First-principles data

Within LAK on r²SCAN geometries, an O atom (bonded to 3 In; 2.80 Å from the defect) at an O vacancy holding two H (charge +2; as one H on metal and a hydroxyl; the missing O was bonded to 4 In; nearest metals In at 2.1 Å, In at 2.2 Å, In at 2.3 Å, In at 2.7 Å and In at 3.6 Å) in a-InGaZnO (In:Ga:Zn = 4:1:1) (remark: such values missed their lab check; a learned potential made the glass; includes a lasting rearrangement of the glass) is found to have an electric quadrupole coupling constant C_Q of the O-17 nucleus of 5.06 MHz.

Within rev-vdW-DF2, the reaction HCHO* → HCO* + H* on Si-terminated Mo3Si(110) is found to have a C-H separation at the saddle point for the dissociating bond of 1.90 Å, an imaginary frequency of the transition state (magnitude, rigid slab) of 164 cm^-1, a net QTAIM charge on the adsorbate in the transition state of -1.12 e and a ZPE difference between transition state and initial state of -0.16 eV.

C on N's site next to interstitial O in β-Si3N4 (P63/m) (charge 0, spin 1/2, on the N site with 3 Si at a mean 1.74 Å, about Cs symmetry) was studied in PBEsol on HSE06 geometries, where its combined contribution of all carbon atoms to the net spin magnetisation equals 0.15 electrons, its combined contribution of all nitrogen atoms to the net spin magnetisation equals 0.18 electrons, its combined contribution of all oxygen atoms to the net spin magnetisation equals 0.55 electrons and its combined contribution of all silicon atoms to the net spin magnetisation equals 0.12 electrons.

t-HfO₂:Fe (P42/nmc) with 18.8% Fe on the cation sublattice and 4.69% charge-compensating V_O on the O sublattice (fully relaxed Hf₂₆Fe₆O₆₁ supercell, one special quasi-random structure) was studied in r²SCAN+rVV10 (remark: the tetragonal cell is distorted, and is tetragonal only on average), where its Q_Bader(Fe), mean equals 1.85 e, its Q_Bader(Hf), mean equals 2.73 e and its Q_Bader(O), mean equals -1.34 e.

wurtzite GaN with Y on 33.3% of the cation sites ((0001) film at +1% biaxial strain, one quasi-random Ga32Y16N48 cell, lowest unconstrained path found for polarization reversal in 48 formula units) was studied in r²SCAN+rVV10 (remark: not checked against measurements), where its ferroelectric switching barrier equals 51.7 meV per formula unit.

the solution-phase equilibrium [Au(OH)₂(H₂O)₂]⁺ ⇄ [Au(OH)₃(H₂O)] + H⁺ (solvent: water) was studied in PBE0-D3(BJ)/SMD//B3LYP-D4 with no outer waters and a literature proton hydration energy (remark: the same calculation in ωB97M-V/SMD missed its lab check; the method's mean absolute error on like measurements is 4.1 log units), where its −log K_a at 25 °C equals -1.4.

Within detailed balance with unit sticking on rev-vdW-DF2, SiH₃N(C(CH₃)(NCH₃))(CH₃) adsorbed at the (101̄5) facet of Ru (remark: this method missed its lab check on binding energies) is found to have a log10(k_des/s⁻¹) at 200 °C of -29.3, a log10(k_des/s⁻¹) at 300 °C of -20.5 and a log10(k_des/s⁻¹) at 400 °C of -14.3.

A Zn atom (neighbours O at 1.89, 1.96 and 2.11 Å; H at 1.59 Å; nearest metal Ga at 2.92 Å; 1.59 Å from the defect) at interstitial H (charge -1; as H on metal; nearest metals Zn at 1.6 Å, In at 1.9 Å, Zn at 2.6 Å, Ga at 3.0 Å and In at 3.3 Å) in InGaZnO₄ in the amorphous phase was studied in HSE06 on r²SCAN geometries (remark: such values missed their lab check; a learned potential made the glass; usually not the lowest form at this charge), where its C_Q(⁶⁷Zn) equals 26.6 MHz and its electric field gradient asymmetry parameter equals 0.89.